HSE06 on r2SCAN geometries gives an O atom (bonded to 1 In, 1 Ga and 1 Zn at 1.82 to 2.15 Å) in InGaZnO4 in a low-density amorphous state at 4.75 g/cm³ (defect-free, melt-quenched sample 6) (remark: such values missed their lab check; a learned potential made the glass) a quadrupole coupling C_Q of ¹⁷O of 4.03 MHz.